Calculated properties

Crystal	Space group	Case	Method	Remark	Result	experiment
InAlN2	Cm	-	HSE	-	theoretical smallest direct gap 2.337 eV	Al0.5In0.5N (alloy, wurtzite, P63mc): optical gap 2.56 eV (film, sputtered on sapphire, degenerate n-type 10^20-10^21 cm-3, Burstein-Moss shifted)
NiBiTe	Pmn21	-	GGA-PBEsol	-	volume 22.6 Å³ per atom	-
Mg8SeSTe6	Pm	-	TPSS	-	mean electron effective mass 0.20 electron masses	-
In₅As₂Sb₃	No. 160	-	HSE	-	volume 32.4 Å³ per atom	-
diphosphorus triselenide	No. 164	-	rMGGAC	-	hole mass (harmonic mean over directions) 0.393 m_e	-
HfPt₃B	No. 221	on the lattice of HfRh3B	r²SCAN	-	lowest optical phonon at the zone centre (negative if imaginary) -123.5 cm⁻¹	-
InGa₅BN₇	No. 160	-	HSE	-	theoretical band gap 1.86 eV	-
CaZrB₄	No. 191	-	r²SCAN	-	resistivity at 300 K 16.8 μΩ cm	-
CaFe₂Al₃	No. 123	-	TM	-	theoretical band gap 0.00 eV	-
NaLiCs₂S₂	No. 12	-	GGA-PBEsol	-	mean electron effective mass 0.31 electron masses	-
CoNiGa₂	No. 123	-	GGA-PBEsol	without LO-TO splitting	highest zone-center phonon frequency 267 cm⁻¹	-
ZnO	F-43m	+1.5% uniaxial strain along [001]	PBEsol+D3	-	theoretical smallest direct gap 0.582 eV	unstrained ZnO (zinc blende, F-43m): band gap 3.27 eV
HfCrSi₂C₄	No. 156	-	GGA-PBEsol	without LO-TO splitting	highest zone-center phonon frequency 769 cm⁻¹	-
K2Li2SeTe	P4mm	-2.4% uniaxial strain along [110]	HSE	-	theoretical smallest direct gap 3.220 eV; energy relative to the unstrained cell 2.099 meV/atom; uniaxial stress, positive in tension -1.048 GPa	-
Ca2Pd	I4/mmm	-	TM	doubtful	density of states within about 0.2 eV of the Fermi level 0.599 states/eV per atom	-
BaSrTlTaO₆	No. 216	-	BEEF-vdW	doubtful	hole mass (harmonic mean over directions) 1.520 m_e	-
LuZnPO	R-3m	on the lattice of LaZnPO	r²SCAN	doubtful	mean electronic relative permittivity 7.930; long-wavelength refractive index (mean over directions) 2.816	-
BaPt₂Zn₃	No. 191	-	GGA-PBEsol	-	formation energy -0.53 eV per atom	-
VTiSiC₃	No. 156	+1.2% shear strain between [11-20] and [1-100]	HSE	-	density of states within about 0.2 eV of the Fermi level 0.255 states/eV per atom; energy relative to the unstrained cell 0.600 meV/atom; shear stress 1.400 GPa	-
BSi₂As	No. 122	+0.75% biaxial strain in the (001) plane	SOGGA	-	energy relative to the unstrained cell 1.122 meV/atom; mean in-plane stress, positive in tension 1.514 GPa	-
Cu₂AlGaTe₄	No. 82	-	HSE	-	lowest optical phonon at the zone centre (negative if imaginary) 58.07 cm⁻¹	-
LaTaNbPt2	I-4m2	-	GGA-PBEsol	-	formation energy -0.43 eV per atom	-
InPO4	I41/amd	-	HSE	-	theoretical smallest direct gap 5.114 eV	-
gallium arsenide	No. 194	-	HLE17	-	density of states within about 0.2 eV of the Fermi level 0.445 states/eV per atom; mean Fermi velocity 7.787 10⁵ m/s	-